Computed values

Within PBEsol, MoNbAs3 [C2/m] is found to have a V/N of 18 Å³ per atom.
Within r2SCAN+D3(BJ), oxygen [P42/mnm] (P = 4 GPa) is found to have a V/N of 13 Å³ per atom.
YAl2Ga6 [P6/mmm] was studied in TM, where its average DOS within approximately ±0.2 eV of the Fermi level equals 0.393 states/eV per atom.
Within GW (G0W0 from PBE), WMoSSe3 [P21/m] is found to have a computed band-gap energy of 1.2 eV.
HfFeIr6 [Fm-3m] was studied in SevenNet-0 (machine-learned potential) (remark: not the ground state), where its lowest Γ-point phonon frequency excluding acoustic modes (imaginary reported as negative) equals 35.78 cm^-1.
Hf3Zr2VN6 [P3m1] (+2% biaxial strain in the (0001) plane, other dimensions held) was studied in AM05, where its average DOS within approximately ±0.4 eV of the Fermi level equals 0.456 states/eV per atom.
Sn4SSe6Te [P3m1] (+4.5% uniaxial strain parallel to [11-20]) was studied in r2SCAN+D3(BJ), where its unit cell dimension a equals 3.841 Å, its cell parameter along the c axis equals 24.69 Å, its ρ equals 5.679 g/cm^3, its average distance from each atom to its closest neighbor equals 2.688 Å, its minimum first-shell distance around S equals 2.580 Å and its maximum first-shell bond length around sulfur equals 2.680 Å.
Zr4Ni4Si3Ge [Pm] was studied in PET-OMat-S (machine-learned potential), where its lowest Γ-point phonon frequency excluding acoustic modes (imaginary reported as negative) equals 77.00 cm^-1.
GaAl3BP5 [R3m] (+1% biaxial strain in the (10-10) plane) was studied in PET-MAD-S 1.6 (machine-learned potential), where its E_strain equals 2.395 meV per atom and its avg. in-plane stress (+ = tension) equals 1.954 GPa.
Ru3Co2 [I4/mmm] (+2.4% uniaxial strain along [001]) was studied in r2SCAN (remark: doubtful: it relaxed to a cell whose proportions differ from the given one's by over 8%), where its magnetic moment per atom equals 1.0 μB per atom.
V6PdSn [P3] was studied in HSEsol, where its computed band-gap energy equals 0.0 eV.
FeCo3Au3 [Cm] (-1.5% uniaxial strain parallel to [100]) was studied in HSE06, where its average DOS within approximately ±0.2 eV of the Fermi level equals 0.310 states/eV per atom, its DOS spin polarization near E_F equals -29.78 % and its highest spin magnetic moment among all atomic sites equals 3.325 μB.